Computed values

compound, symmetry, case, method, electron affinity [eV]
rhombohedral Ba₂LaSbO₆, No. 148, "(101̄1) surface, half a plane of La termination above O, from the bulk band edges", DFT-r2SCAN, -1.68